Simulation summary

[HSE06] Y16SnC7S8 (P-1): net magnetic moment = 0.0 μB/atom
[r²SCAN] iron cobalt germanide (Fe8Co2Ge) (C2/m): bulk modulus = 169 GPa
[r2SCAN+rVV10] Nb3SiTe6 (Pnma): shear modulus = 26 GPa, Young's modulus = 63 GPa
[r²SCAN] SrSnGeO5 (C2/c): elongation of the equilibrium shape = 1.04, flatness of the equilibrium shape = 1.85, share of the equilibrium shape on its main form of face = 40 %, mean surface energy of the equilibrium shape = 1.11 J/m², formation energy of a 5 nm particle = -2.168 eV per atom, sphericity of the equilibrium shape = 0.87
[r2SCAN+U] Fe2GeO4 (Pnma), (100) face, on: anion: adsorption energy of H on an anion = 1.14 eV
[r²SCAN] indium titanium oxide (In2Ti2O7) (Fd-3m), (331) face: surface energy = 1.0 J/m2
[r²SCAN] Sc4Ir3Zn (I4/mmm): net magnetic moment = 0.0 μB/atom
[r²SCAN] tantalum nitride (Ta4N5) (I4/m), neutral nitrogen vacancy defect, N-rich: formation energy = 2.7 eV
[r²SCAN] Ag2HgSiTeSe3 (Cm), (010) face (remark: on (010), next to Ag, Hg and Se): energy of H2's fragments side by side in r2SCAN = 0.32 eV
[r²SCAN] A15 Ti3Pt, (110) face: surface energy = 2.3 J/m2
[r²SCAN] Ta2N (P42/mnm): net magnetic moment = 0.0 μB/atom
[r²SCAN] intermetallic FeCuAl (P4/nmm): density = 6.57 g/cm³, energy above competing phases = 26 meV/atom, cohesive energy = 4.25 eV/atom, states at Fermi level = 0.45 per eV per atom
[r2SCAN+rVV10] N2SeS2O2 (C2/c): net magnetic moment = 0.0 μB/atom
[r2SCAN+rVV10, averaged at 300 K] ZnTiNb2O8 (P2): mean hole mass = 2.92 mₑ
[r²SCAN] platinum boride (Pt3B) (P6322): shear modulus = 34 GPa, Young's modulus = 96 GPa
[r²SCAN] intermetallic ScAuZn (Cmcm): density = 9.47 g/cm³, cohesive energy = 3.64 eV/atom, states at Fermi level = 0.386 per eV per atom